Simulation summary

r²SCAN gives Na3Li3MgCl8 (R-3m) a valence-band separation E_v1 − E_v2 of 0.00 eV. r²SCAN+rVV10 gives Ba3SnCl8 (I4/mmm) a valence-band separation E_v1 − E_v2 of 0.71 eV. r²SCAN+rVV10 predicts that Li2BaCl4 (I-42d) has a valence-band separation E_v1 − E_v2 of 0.00 eV. r²SCAN+rVV10 gives CaAs4 (P41212) a valence-band separation E_v1 − E_v2 of 0.00 eV.